bare θ-TaN(0001), ending in Ta, surface Ta atom (bonded to 3 N, and to Cl of the adsorbate; level with the adsorbate-free surface's top heavy atom; one of 6 alike) beside reacted MoCl5 (split into Cl2Mo (on Ta) and 3 × Cl (on Ta)), coverage 1.12 per nm² by RPBE ΔSCF on r2SCAN+rVV10 geometries (remark: its lab check passed, but had no case like this; the surface is metastable, as it has a lower form; other products may be lower) → Ta 4f7/2 binding energy shift relative to the substrate peak -0.49 eV